Computed values

Cd3STe2 [P3m1], (11-20) surface, 4.4 Å film by PET-OMAD-S (machine-learned potential) -> specific surface energy 0.21 J/m2
tetragonal RuPtNi₂(110) [P4/mmm], 5.6 Å thick by LDA (remark: doubtful: it includes the strain energy of another functional's geometry) -> specific surface energy 2.89 J/m2
CaPtP [P213], (110) surface, 8.7 Å film by HSE (remark: doubtful: it includes the strain energy of another functional's geometry) -> specific surface energy 0.95 J/m2
hexagonal GdCuCd(101̄0) [P6̄2m], 12.8 Å thick by GGA-PBEsol -> specific surface energy 1.42 J/m2
hexagonal Zr₃Rh₂PdAl₃(101̄0) [P6̄2m], 6.2 Å thick by r²SCAN -> specific surface energy 2.16 J/m2
hexagonal CaScB₄(112̄0) [P6/mmm], 4.8 Å thick by HSE (remark: doubtful: it includes the strain energy of another functional's geometry) -> specific surface energy 2.45 J/m2
monoclinic Ti₆N₅(110) [C2/m], 12.8 Å thick by HISS (remark: doubtful: it includes the strain energy of another functional's geometry) -> specific surface energy 2.67 J/m2
monoclinic Ca₂Nb₂O₇(110) [C2/m], 5.5 Å thick by vdW-DF3-opt1 (remark: doubtful: it includes the strain energy of another functional's geometry) -> specific surface energy 0.90 J/m2
orthorhombic FeSO₄(100) [Pmn2₁], 11.9 Å thick by GAM (remark: not the ground state; doubtful: it includes the strain energy of another functional's geometry) -> specific surface energy 0.34 J/m2
IrNi5 [P-62m], (10-10) surface, 3.8 Å film by HSE (remark: doubtful: it includes the strain energy of another functional's geometry) -> specific surface energy 1.60 J/m2
YTaGe [P4/nmm], (100) surface, 6.0 Å film by GGA-PBEsol -> specific surface energy 2.02 J/m2
orthorhombic SiC(010) [Amm2], 9.4 Å thick by LDA (remark: doubtful: it includes the strain energy of another functional's geometry) -> specific surface energy 2.53 J/m2; vs expt.: SiC (phase not stated): mean surface energy = 2.8 J/m² (ceramic)
tetragonal Sc₄SiSe₃(100) [I4/mmm], 13.5 Å thick by HSEsol (remark: doubtful: it includes the strain energy of another functional's geometry) -> specific surface energy 0.73 J/m2
hexagonal CaZnSn(101̄0) [P6₃mc], 16.0 Å thick by HSE (remark: doubtful: it includes the strain energy of another functional's geometry) -> specific surface energy 1.21 J/m2
tetragonal Ru₄AuAl₅(101) [P4/mmm], 8.9 Å thick by MS-B86bl (remark: doubtful: it includes the strain energy of another functional's geometry) -> specific surface energy 2.55 J/m2
NbCo [Pnma], (010) surface, 7.9 Å film by HSE (remark: doubtful: it includes the strain energy of another functional's geometry) -> specific surface energy 2.82 J/m2
tetragonal Sc₄TiIr₅(101) [P4/mmm], 12.2 Å thick by LDA (remark: doubtful: it includes the strain energy of another functional's geometry) -> specific surface energy 2.66 J/m2
PtAu8Ag6 [R-3], (0001) surface, 11.6 Å film by HSE (remark: doubtful: it includes the strain energy of another functional's geometry) -> specific surface energy 0.89 J/m2
cubic CoCu₂(111) [Fm3̄m], 6.3 Å thick by EAM (force field) -> specific surface energy 0.76 J/m2
hexagonal YIrBi(101̄0) [P6̄2m], 6.6 Å thick by GGA-PBEsol -> specific surface energy 1.16 J/m2
trigonal AuAgCuIn(112̄0) [P3m1], 4.5 Å thick by SevenNet-0 (machine-learned potential) -> specific surface energy 0.65 J/m2
TlHClBr [Cm], (010) surface, 12.5 Å film by r²SCAN (remark: doubtful: it includes the strain energy of another functional's geometry) -> specific surface energy 0.06 J/m2
trigonal HfNb₂C₃(101̄0) [P3̄m1], 11.0 Å thick by LDA (remark: doubtful: it includes the strain energy of another functional's geometry) -> specific surface energy 3.94 J/m2
tetragonal Ga₂Sn₂Bi(100) [P4/mbm], 4.3 Å thick by GGA-PBEsol -> specific surface energy 0.46 J/m2
orthorhombic CaNiIn₂(001) [Cmcm], 7.5 Å thick by HSEsol (remark: doubtful: it includes the strain energy of another functional's geometry) -> specific surface energy 1.26 J/m2
cubic Au₂Al(110) [Fm3̄m], 8.5 Å thick by PET-OMAD-S (machine-learned potential) -> specific surface energy 0.93 J/m2
WB2 [R-3m], (11-20) surface, 6.0 Å film by GGA-PBEsol -> specific surface energy 3.24 J/m2
monoclinic Ca₃Cu₂Al₇(100) [C2/m], 4.5 Å thick by MACE-MPA-0 (machine-learned potential) -> specific surface energy 0.86 J/m2
orthorhombic RbSr₂TaO₅(010) [Immm], 9.4 Å thick by SevenNet-0 (machine-learned potential) -> specific surface energy 0.95 J/m2
CaMgAl [P-62m], (10-10) surface, 6.8 Å film by HSE03 (remark: doubtful: it includes the strain energy of another functional's geometry) -> specific surface energy 0.91 J/m2
orthorhombic CaBiO₂I(110) [Cmcm], 20.9 Å thick by SevenNet-l3i5 (machine-learned potential) -> specific surface energy 0.54 J/m2
tetragonal TiTa₂Ru₄Al(110) [P4/mmm], 6.6 Å thick by r²SCAN -> specific surface energy 2.56 J/m2